Calculated properties

MgZnSc$_{4}$Se$_{8}$ [No. 216], -3% biaxial strain in the (001) plane
functional: DFT-PBEsol
crystallographic density D$_{x}$: 4.606 g cm⁻³
⟨d$_{NN}$⟩: 2.527 Å
smallest first-neighbour distance of zinc: 2.448 Å
maximum distance from Zn to its first-shell neighbors: 2.448 Å
(001) out-of-plane strain: 3.659 %